r2SCAN+U gives ZrVSi2O7 (C2) a calculated least direct gap of 2.12 eV.

HSE gives Rb3AcTa2O8 (P-3m1) a calculated least direct gap of 5.59 eV, a calculated band gap with spin-orbit coupling of 5.54 eV and a calculated least direct gap with spin-orbit coupling of 5.56 eV.

r2SCAN+rVV10 predicts that MoO2IBr (Cc) has a calculated least direct gap of 0.63 eV and a calculated band gap with spin-orbit coupling of 0.46 eV.

HSE predicts that BaSrAg2P2 (P-3m1) has a calculated least direct gap of 1.08 eV and a calculated band gap with spin-orbit coupling of 0.71 eV.

r2SCAN+rVV10 predicts that Rb2Ce2Te5 (Cmce) has a calculated least direct gap of 0.27 eV and a calculated band gap with spin-orbit coupling of 0.12 eV.

HSE predicts that Sr2Te3O8 (C2/c) has a calculated least direct gap of 5.03 eV, a calculated band gap with spin-orbit coupling of 5.01 eV and a calculated least direct gap with spin-orbit coupling of 5.01 eV.

HSE gives Rb2Cr4O13 (P2_1/c) a calculated least direct gap of 3.29 eV and a calculated band gap with spin-orbit coupling of 3.29 eV.

HSE predicts that Cd3O2 (Cc) has a calculated least direct gap of 1.62 eV and a calculated band gap with spin-orbit coupling of 1.33 eV.